DFT results

CsRbAg2(NO3)2F2 (space group P-6m2) by r2SCAN => mean atomic volume 17 Å³/atom
cobalt palladium telluride CoPd5Te4 (space group I222) by r2SCAN => mean atomic volume 19 Å³/atom
HfMnGe (space group Pnma), (101) surface by r2SCAN => work function Φ 3.8 eV
cadmium tin arsenide CdSn2As2 (space group R-3m) by r2SCAN+rVV10 => shear modulus μ 27 GPa, E 70 GPa
cobalt scandium vanadium nitride CoSc2VN4 (space group P2_1/c) by r2SCAN => ΔHf -1.3 eV per atom
intermetallic Mn4Ni (space group I4/m), (121) surface plane by r2SCAN => specific surface energy 1.6 J/m2
tantalum osmium carbide TaOsC (space group P3) by PBEsol => ΔHf -0.3 eV per atom
cobalt palladium sulfide Co2PdS4 (space group R3m) by PBEsol => ΔHf -0.5 eV per atom
ε-iron monosilicide, double counting: fixed, bands: pbesol, kelvin: 600 by PBEsol+DMFT at 600 K with a fixed double counting => DMFT magnetic-ion character of the band-edge states (lesser of the two edge values, 0 if there is no gap or a broad band defines it) 0.00 %
scandium iron silicide Sc3Fe2Si3 (space group Cmcm) by r2SCAN => mean atomic volume 16 Å³/atom
NiCoScF7 (space group P-1) by r2SCAN+U => ΔHf -3.1 eV per atom
hafnium zirconium oxide HfZr2O6 (space group Pca2_1) by r2SCAN => net magnetization 0.0 μB per atom
Hg3(BH4)2Te2 (space group I2_12_12_1), no spin by r2SCAN+rVV10 => ΔHf 0.0 eV per atom
intermetallic MgTiNb2 (space group P2_1/m) by r2SCAN (remark: the magnetic order is undecided) => net magnetization 0.0 μB per atom
SrC2 (space group Cmcm) by r2SCAN => ΔHf 0.0 eV per atom [measured: SrC2 (tetragonal, I4/mmm): formation enthalpy = -84.5 kJ/mol (298 K)]
yttrium copper oxide YCu2O4 (space group C2/c) by r2SCAN => calculated density 6.13 g cm⁻³, E_hull (compound itself excluded from the hull) -47 meV atom⁻¹, atomization energy per atom 5.23 eV per atom